Simulation summary

PET-OMat-S (machine-learned potential) predicts that CdLiMgPd [F-43m, no. 216] has a heat of formation of -0.46 eV atom⁻¹.

MACE-MPA-0+D3(BJ) (machine-learned potential) gives cubic perovskite CaCsF3 [Pm-3m, no. 221] (+1% biaxial strain in the (001) plane) an elastic strain energy of 1.220 meV/atom and a direction-averaged in-plane stress σ_ip (positive for tension) of 1.012 GPa.

HSE06@PBE gives Al5InN6 [R3, no. 146] a theoretical E_gap of 4.04 eV.

TPSS gives GeHfSiV [Pm, no. 6] (on the lattice of HfTiSiGe) a near-Fermi-level density of states (DOS, window half-width ≈ 0.4 eV) of 0.840 states/eV per atom.